amorphous InGaZnO₄ with a low mass density of 5.24 g cm⁻³, O atom (bonded to 1 In, 1 Ga and 1 Zn; 3.40 Å from the defect) at an O vacancy holding one H (charge -1; as H on metal; the missing O was bonded to 2 In and 1 Zn; nearest metals In at 1.6 Å, In at 1.8 Å, Zn at 2.2 Å, Zn at 2.6 Å and In at 3.4 Å) by LAK on r²SCAN geometries (remark: such values missed their lab check; a learned potential made the glass; metals trap two of the electrons, and in HSE06 such forms are almost never as stable as charge +1) -> ¹⁷O quadrupole coupling C_Q (eQV_zz/h) -4.07 MHz